{"formula": "Al2 Au1", "sg": "Fm-3m", "case": "Ir in solid solution, chemical potentials bounded by the elemental phases or spontaneous vacancy formation, competing compounds not considered", "xc": "RPBE on r2SCAN geometries", "remark": "the same calculation in r2SCAN missed its lab check", "activation energy for Al-vacancy-mediated diffusion at equilibrium under Au-rich conditions, referenced to the most stable site [eV]": 3.42, "activation energy for Al-vacancy-mediated diffusion at equilibrium under Al-rich conditions, referenced to the most stable site [eV]": 5.92}